Formula & Symmetry & System & Theory & Remark & Result \\
\hline
barium titanium ruthenium oxide Ba$_2$TiRuO$_6$ & P4/mmm, tetragonal & (100) biaxial strain, ε = +1% & rSCAN & doubtful & largest single-site spin moment (m$_{max}$) 1.414 Bohr magnetons \\
gadolinium gallium aluminum oxide GdGa$_2$AlO$_6$ & R3, rhombohedral & - & hybrid DFT (HSE06) & - & largest single-site spin moment (m$_{max}$) 6.842 Bohr magnetons \\
ZnCr2O4 & Fd-3m & - & DFT-PBE & not the ground state & largest single-site spin moment (m$_{max}$) 2.614 Bohr magnetons \\
calcite-type VBO$_3$ & - & - & DFT (r2SCAN) & - & largest single-site spin moment (m$_{max}$) 1.904 Bohr magnetons \\
LiAgFeF4 & Pc & - & DFT (r2SCAN) & - & largest single-site spin moment (m$_{max}$) 3.690 Bohr magnetons \\
MgMn$_5$S$_3$Se$_3$ & P3m1, trigonal & (10$\bar{1}$0) biaxial strain, ε = -3% & DFT-PBE & - & largest single-site spin moment (m$_{max}$) 4.383 Bohr magnetons; elastic strain energy 8.997 meV/atom; average in-plane stress (tensile positive) -1.902 GPa \\
KFeZr2O6 & Amm2 & - & DFT (r2SCAN) & not the ground state & largest single-site spin moment (m$_{max}$) 3.667 Bohr magnetons \\
silver thallium vanadium fluoride Ag$_2$TlVF$_7$ & Imma, orthorhombic & - & DFT (r2SCAN) & - & largest single-site spin moment (m$_{max}$) 1.320 Bohr magnetons \\